According to r2SCAN+rVV10, a Ru atom (bonded to 4 O) of intact adsorbed RuO4 on Ru(0001) slab with an ordered (2×2) overlayer of O adatoms in threefold hcp positions (¼ monolayer) (coverage 0.99 × 10¹⁴ cm⁻²) (remark: partly dissociated, with a bond stretched by over 18%; at best metastable, as a reacted form is lower) has a shortest bond length Ru-O of 1.65 Å, a longest bond length Ru-O of 1.99 Å and a height above the adsorbate-free surface's top heavy atom of 1.5 Å.
According to r2SCAN+rVV10, a Ru atom (in O3Ru; bonded to 3 O, and to 2 Ru of the surface) of reacted RuO4 (split into O2Ru (on Al and Ru) and 2 × O (on Al and Ru)) on clean RuAl(110) slab (coverage 1.00 × 10¹⁴ cm⁻²) (remark: other products may be lower) has a shortest bond length Ru-O of 1.67 Å, a longest bond length Ru-O of 2.28 Å, a shortest bond length Ru-Ru (to the surface) of 2.41 Å, a longest bond length Ru-Ru (to the surface) of 2.57 Å and a height above the adsorbate-free surface's top heavy atom of 2.0 Å.
According to r2SCAN+rVV10, a Ru atom (in O4Ru; bonded to 4 O) of reacted RuO4 (turned into CH3O4Ru (with CH3 from the slab, on Si)) on a-SiO$_{2}$ with CH$_{3}$ bonded to surface Si at 4.1 groups/nm² (coverage 0.69 × 10¹⁴ cm⁻²) (remark: one small patch, and a learned potential made the glass; other products may be lower) has a shortest bond length Ru-O of 1.67 Å, a longest bond length Ru-O of 1.91 Å and a height above the adsorbate-free surface's top heavy atom of 1.1 Å.
According to r2SCAN+rVV10, a Ru atom (in O3Ru; bonded to 3 O, and to Rh of the surface) of reacted RuO4 (split into O3Ru (on Rh) and O (on Rh)) on bare (111)-oriented rhodium surface (coverage 1.01 × 10¹⁴ cm⁻²) (remark: other products may be lower) has a shortest bond length Ru-O of 1.67 Å, a longest bond length Ru-O of 1.81 Å, a bond length Ru-Rh (to the surface) of 2.62 Å and a height above the adsorbate-free surface's top heavy atom of 2.3 Å.